r2SCAN molecular dynamics predicts that the recoil ejection of N from the surface of initially bare TiN(100), then modified (added O: 8.4 per nm²) (kick along the outward normal to the N atom, which has 3 N-Ti bonds to the surface and lies 2.26 Å below the highest atom, 0.71 nm² cell at 0 K, one trajectory after a recoil of 10.14 eV) has a normal translational energy En of N at time 93.38 fs of 0.17 eV, a normal translational energy En of N at time 118.64 fs of 0.44 eV, a normal translational energy En of N at time 138.29 fs of 0.53 eV and a normal translational energy En of N at time 157.94 fs of 0.53 eV.
HSE06 gives a Nᵢ center in ordered Ga₀.₇₅Al₀.₂₅P (space group P4̄3m, #215) (alloy with an ordered atomic arrangement) (remark: a lower state may be missing; this method missed its lab check) a lowest stable charge state of -1 e.
ωB97M-V//r2SCAN+rVV10 predicts that the reaction Zr* + PEt3(g) → Zr(PEt3)* at the added Zr atom (originally bonded to 6 F) on β-ZrF₄(100) with one added ZrF₄ unit (surface unit cell of 1.54 nm²) (remark: not checked against measurements; a state may be metastable) has a ligand uptake energy (negative = exothermic) of -1.53 eV.
HSE06 on r2SCAN+rVV10 geometries gives centrosymmetric orthorhombic (Pbcn) HfO₂ with Cr dopants on 12.5% of the metal sites and dopant-compensating vacancies on 3.12% of the O sites (stress-free, Hf₂₈Cr₄O₆₂ SQS supercell, one configuration) (remark: not checked against measurements) a shift of the highest occupied level from its position in the polar Pca2_1 phase, using anion alignment of -0.22 eV and a CBM relative to the polar Pca21 phase's CBM, anion-aligned of -0.55 eV.